Calculations on orthorhombic SrTeSe3 in Pnma, orthorhombic with r²SCAN+rVV10 yield a formation enthalpy of -0.97 eV/atom.
With r²SCAN, we obtain for tetragonal RbScO2 in I-42d, tetragonal a bulk modulus of 50 GPa.
With r²SCAN+rVV10, we obtain for La2BiO2 in I4/mmm a bulk modulus of 67 GPa.
With r²SCAN, we obtain for the (01-18) surface of rhombohedral LuHf2N2 in R-3m, rhombohedral a work function φ of 2.70 eV.
With a learned potential, on slabs that it relaxed and DFT didn't, we obtain for K2ZnB2O5 in C2/c an average surface energy of the equilibrium crystal shape from slabs relaxed with a machine-learned potential rather than DFT of 0.44 J/m^2, an area fraction of the dominant facet family in the Wulff shape (MLIP-relaxed slabs, no DFT relaxation) of 62 %, a flatness of the Wulff construction from slabs optimized with a machine-learned interatomic potential and not with DFT of 1.16, a Wulff shape elongation (MLIP-relaxed slabs, no DFT relaxation) of 2.07 and a sphericity Ψ of the Wulff construction from slabs optimized with a machine-learned interatomic potential and not with DFT of 0.82.
With r²SCAN, we obtain for orthorhombic Ba2VN3 in Cmce, orthorhombic a magnetic moment of 0.00 μB/atom.
With r²SCANh, we obtain for monoclinic K2CuGaS3 in C2/m, monoclinic a magnetic moment of 0.00 μB/atom.
Calculations on rhombohedral Tl2Mg2S3 in R-3m, rhombohedral with GGA-PBEsol yield a magnetic moment of 0.00 μB/atom.
With r²SCAN+D4, we obtain for ThTe2 in Pnma an average volume per atom of 31.6 Å³/atom.
Calculations on trigonal In3Si4S3 in P-3m1, trigonal with r²SCAN+rVV10 yield a density ρ of 3.85 g/cm³, an energy relative to competing phases of 16 meV per atom and an E_coh of 4.05 eV/atom.
Calculations on orthorhombic NbVO2F6 in Amm2, orthorhombic with r²SCAN+rVV10 yield an average volume per atom of 12.3 Å³/atom.
With r²SCAN+rVV10, we obtain for orthorhombic Cu3VTe2S2 in Cmm2, orthorhombic a modulus of elasticity in shear of 26 GPa and a Young's modulus (Y) of 65 GPa.
Calculations on trigonal Bi14GeTcAs8S12 in P3m1, trigonal with r²SCAN+rVV10 yield a modulus of elasticity in shear of 25 GPa and a Young's modulus (Y) of 63 GPa.
Calculations on orthorhombic YTh2GeSi4 in Fdd2, orthorhombic with HSE yield an average volume per atom of 21.6 Å³/atom.
Calculations on In2P3N7 in P-421m with a fit to the RPA's screening (on r²SCAN's bands) yield a range-separation parameter μ of 1.44 Å⁻¹.
Calculations on a neutral Ni vacancy in orthorhombic Hf3NiPt2AlSnSb in Imm2, orthorhombic with r²SCAN yield a vacancy-induced change in total magnetic moment of 0.00 μ_B.
Calculations on orthorhombic Zn3TaN4 in Pmn21, orthorhombic with r²SCAN yield a density ρ of 7.27 g/cm³, an energy relative to competing phases of 141 meV per atom, an E_coh of 4.32 eV/atom and a DOS at E_F of 0.43 per eV per atom.
With r²SCAN, we obtain for Nd4Si2O7Te2Se in I41/amd (remark: 4f moments left out) a magnetic moment of 0.00 μB/atom.
With r²SCAN, we obtain for the (0001) surface of hexagonal NaSc2Ti4Nb4N11 in P63mc, hexagonal an E_ads(O) from r2SCAN of -0.64 eV.
With r²SCAN, we obtain for orthorhombic Mo6Cu3Zn2Al13 in Pmmm, orthorhombic a computed E_gap of 0.00 eV.
Calculations on orthorhombic MnSi2 (manganese disilicide) in Fddd, orthorhombic with r²SCAN yield an average volume per atom of 11.6 Å³/atom.
Calculations on LaAlS3 in C2/c with r²SCAN+rVV10 yield a bulk modulus of 53 GPa.
Calculations on KBiTiO4 in P21/c with r²SCAN+rVV10 yield an electron density-of-states effective mass of 2.56 m_0, a hole density-of-states effective mass of 4.88 m_0, a minimum interband spacing to the next-higher band over near-edge electron states of 0.00 eV, a minimum directional electron effective mass of 0.71 m_0, an absolute CBM offset between spin channels of 0.00 eV and an energy of the next band above the CBM at the same k-point, relative to the CBM of 0.00 eV.
With r²SCAN, we obtain for tetragonal Ta7SnO in I-4m2, tetragonal a formation enthalpy of -0.39 eV/atom.
Calculations on Pr4Th6H6Se15 in P63/m with r²SCAN yield a formation enthalpy of -1.81 eV/atom.
With PBE0, we obtain for orthorhombic Li14MnN5 in Cmmm, orthorhombic a max. atomic moment of 3.31 μ_B, a J_s of 0.00 T and a min(E_non-FM) − E_FM of -162 meV per magnetic atom.
With r²SCAN, we obtain for the (001) surface of triclinic PdIn14Ge6S28 in P-1, triclinic an E_surf of 0.22 J/m^2.
With r²SCAN, we obtain for monoclinic CsLa(CO3)2 in C2/c, monoclinic a magnetic moment of 0.00 μB/atom.
With r²SCAN, we obtain for the (213) surface of TaMo4Si in P42/mmc an E_surf of 2.73 J/m^2.
Calculations on monoclinic FeGa(AsO4)2 in C2/m, monoclinic with r²SCAN+U yield a density ρ of 4.89 g/cm³ and an energy relative to competing phases of 13 meV per atom.
With GGA-PBEsol, we obtain for the (110) surface of B2 RhIn a work function φ of 4.73 eV.
With r²SCAN+rVV10, we obtain for Nb6I13F in Aea2 an average volume per atom of 34.6 Å³/atom.